Computed values

At the DFT-PBEsol level, the Li_Mg defect (site 1 of 2) in ordered Mg0.8Zn0.2O [No. 12] (25% Li) shows a net μ_spin per cell of 1 μ_B and a largest atomic spin magnetic moment of 0.271 μ_B. At the DFT-PBEsol level, a (0001) slab of tistarite (Ti2O3) (4.7 Å film) shows an electronic DOS in a window of about ±0.2 eV centered on the Fermi energy of 0.648 states/eV per atom.